PBEsol gives Ge substituting for In in Li2InAlSe4 (I-42m) (1 in 4) (remark: doubtful) a net magnetic moment of the simulation cell (spin only) of 0.107 μ_B and a largest on-site spin moment of 0.020 μ_B.
r²SCAN gives tetragonal ordered CaLaAg4Si3.75Ge0.25 (I4mm) an a of 8.562 angstrom and a lattice parameter c of 21.26 angstrom.
HSE06 gives Ni_Co in rhombohedral Co1 Ir1 La6 (R-3) (1 in 4) a density of states within about 0.4 eV of the Fermi energy of 0.904 states/eV per atom.
PBEsol gives a neutral Zn vacancy (next to 1 Pt and 2 Zn) in La3Pt2Zn4 (C2/m) (27-atom cell, from the pure elements) a formation energy E_f of 1.11 eV.
r²SCAN+SOC predicts that tetragonal La1 P1 Sc1 (I4/mmm) has a density of states within about 0.2 eV of the Fermi energy of 1.185 states/eV per atom.
PBEsol gives Co_Ni in cubic Mg1 Ni4 Sc1 (F-43m) (1 in 16) a substitution energy of 0.47 eV.
OFR2 gives Ti substituting for Zr (13-fold site) in Zr6FeSb2 (P-62m) (8.33% Ti) a density of states within about 0.4 eV of the Fermi energy of 0.956 states/eV per atom.
r²SCAN+D3(BJ) gives Ta2MoS5Se (Cm) a formation energy per atom of -1.14 eV atom⁻¹.
HISS predicts that a (001) film of Ni2Al5 (about 10 Å thick, with In for the outermost Al) has a work function φ of 4.61 eV.
SCAN gives marcasite-type OsTe2 a calculated band-gap energy of 0.68 eV.
HSE06 predicts that a (001) slab of monoclinic V2 W5 (C2/m) (20.6 Å film) (remark: doubtful: it includes the strain energy of another functional's geometry) has a surface energy σ of 4.14 J/m^2.
r²SCAN gives a (001) slab of triclinic Cu1 O8 P2 Zn2 (P-1) (6.1 Å film) a surface energy σ of 0.37 J/m^2.
BEEF-vdW gives a (110) slab of orthorhombic N2 Ta1 W1 (Cmc21) (12.2 Å film) a work function φ of 4.22 eV.
SevenNet-l3i5 (machine-learned potential) predicts that Rb_Ba (next to 6 Ba, 3 Pt and 4 Si) in orthorhombic Ba2 Pt1 Si1 (Amm2) (1 in 16) (remark: doubtful: it relaxed to a cell whose proportions differ from the given one's by over 8%) has a substitution energy of 0.89 eV.
HSE06 predicts that Ga_Al (site 3 of 3) in monoclinic Al3 In4 P5 Sb2 (Cm) (16.7% Ga) has an a of 18.13 angstrom, a lattice constant b of 4.167 angstrom, a lattice parameter c of 10.23 angstrom, a mean dopant–neighbour distance over the 4 closest atoms of 2.505 angstrom and a relative variation of the volume per atom of -0.051 %.
HSE06 predicts that a (010) slab of monoclinic ordered Ga0.25Al0.75P0.5Sb0.5 (Cm) (4.1 Å film) has a nearest-neighbor distance averaged over all atoms of 2.379 angstrom, a film thickness t from the outermost nuclear positions of 3.157 angstrom and a closest atom–atom distance of 2.288 angstrom.